Calculated properties

| compound | space group | functional | electron effective mass m* [mₑ] |
|---|---|---|---|
| CsNa2BiF6 | R3 | DFT-PBEsol | 0.90 |
| NbRhSi | #216 | DFT-PBEsol | 0.17 |
| InGaSSe | #160 | r2SCAN+D4 | 0.18 |
| NaLiSe | P4/nmm | vdW-DF-cx | 0.24 |
| BaSrCdSb2 | #36 | DFT-r2SCAN | 0.28 |
| La2InS4Cl | #12 | DFT-r2SCAN | 0.28 |
| SrSn2Br5Cl | Cm | AM05 | 0.85 |
| Li3BiS4 | #121 | DFT-HSE06 | 0.76 |
| Ga2AlAs3 | Cmc21 | r2SCAN+D3(BJ) | 0.12 |
| BaCaSnF8 | Cm | r2SCAN+D3(BJ)-ATM | 0.76 |
| CsHgBrCl2 | P21/m | DFT-r2SCAN | 0.73 |
| ZnCdAlGa3O8 | #2 | DFT-PBEsol | 0.23 |
| SrBi2S4 | #166 | r2SCAN+rVV10 | 0.31 |
| Ag2ZnI4 | #111 | optB88-vdW | 0.24 |
| LaGaOTe2 | #29 | DFT-PBEsol | 0.42 |
| BaWS4 | #141 | DFT-HSE06 | 0.64 |